{"compound": "Nb5 Ta1 (001) surface", "space_group": "Cmmm, No. 65", "system": "terminated by TaNb2 over 3 Nb", "method": "r2SCAN", "electron work function [eV]": 4.63}
{"compound": "Cu2.25Ag0.75PSe4", "space_group": "Pmn21, No. 31", "system": "randomly substituted solid solution", "method": "r2SCAN", "mean nearest-neighbour Cu–Se distance [Å]": 2.42, "mean nearest-neighbour Ag–Se distance [Å]": 2.61}
{"compound": "high-temperature Y(BH4)3", "system": "B vacancy, chemical potentials set by the host's decomposition products", "method": "r2SCAN with HSE06 band edges", "defect formation enthalpy with the Fermi energy at midgap [eV]": 1.03}
{"compound": "Cl3 Cu1 Rb1 (001) surface", "space_group": "C2/c, No. 15", "system": "terminated by Cl over Cu, from the bulk band edges", "method": "r2SCAN", "CBM depth below vacuum [eV]": 6.50}
{"compound": "GeAs4Se7", "space_group": "P-3m1", "system": "Se vacancy, site 2d at 1/3 2/3 0.65, in the growth that favours it most", "method": "r2SCAN+rVV10 with HSE06 band edges", "remark": "further charges may be stable", "defect formation energy ΔH_D,q (q = +2, E_F = E_V) [eV]": 0.03, "defect formation energy ΔH_D,q (q = +1, E_F = E_V) [eV]": 0.49, "defect formation energy ΔH_D,q (q = 0, E_F = E_V) [eV]": 0.30}
{"compound": "Cu1 P10 (-111) surface", "space_group": "P-1, No. 2", "system": "terminated by P over 2 Cu, from the bulk band edges", "method": "HSE06", "CBM depth below vacuum [eV]": 3.62}
{"compound": "Cu1 Ge1 La3 S7", "space_group": "P63, No. 173", "system": "N atom occupying a S lattice site, crystallographic site 6c, frac. coords. [0.11, 0.59, 0.73]", "method": "r2SCAN with HSE06 band edges", "remark": "further charges may be stable", "luminescence band width at 300 K for capture of an electron by the defect with charge 0 [eV]": 0.33}
{"compound": "SnB4O7", "space_group": "Pmn21", "system": "F on O's site, site 2a at 0 0.77 0.34", "method": "r2SCAN with HSE06 band edges", "no-phonon line energy for hole trapping by the defect in charge state 0 [eV]": 4.15, "reorganisation energy λ for hole capture by a centre of charge 0 [eV]": 1.24, "average vibrational quantum for hole capture by a center of charge 0 [meV]": 70, "ΔE_b (classical, nonradiative hole capture, q = 0) [eV]": 1.72, "free-to-bound emission peak (radiative hole capture, initial q = 0) [eV]": 2.91, "photoluminescence linewidth at 300 K for recombination of a valence-band hole with the defect in charge state 0 [eV]": 0.74}
{"compound": "zinc blende Si0.5Ge0.5", "system": "defect pair of a Ga atom occupying a Si lattice site and a Ga atom occupying a Si lattice site, alloy in an ordered configuration", "method": "HSE06", "remark": "shallow levels aren't counted", "highest stable charge state q_max [e]": 0, "min. stable charge state [e]": -2}
{"compound": "ordered Ga1.75Al0.25O3", "space_group": "P-1, No. 2", "system": "Ga vacancy, atomic position 2i: 0.09, 0.09, 0.7", "method": "r2SCAN with HSE06 band edges", "no. of unpaired electrons for defect charge -2": 1, "no. of unpaired electrons for defect charge -3": 0.00}
{"compound": "Cu1 Ga1 Mg2 S4", "space_group": "I-42m, No. 121", "system": "N atom occupying a S lattice site, at the defect's most favorable μ limit", "method": "r2SCAN with HSE06 band edges", "remark": "further charges may be stable", "defect formation enthalpy with the Fermi energy at midgap [eV]": 1.95}
{"compound": "Al1 Ga1 O3", "space_group": "R32, No. 155", "system": "Mg atom occupying an Al lattice site", "method": "r2SCAN with HSE06 band edges", "(−/0) thermodynamic transition level above the valence band edge [eV]": 1.19, "(−/0) thermodynamic transition level below the conduction band edge [eV]": 4.84}